## Hg4SiGe3Se4 (#8)
HSE06 results
remark: doubtful: it includes the strain energy of another functional's geometry
energy of mixing ΔE_mix (reference states: HgGeSe and HgSiSe, both in space group Pmn21): 7.871 meV atom⁻¹